DFT results

crystal & theory & ΔE vs. initial structure [eV] \\
\hline
Si: silicon with 2 Na and 1 H added, and 1 Si removed, in charge state −1, structure 5e8800 & r²SCAN & 0.38 \\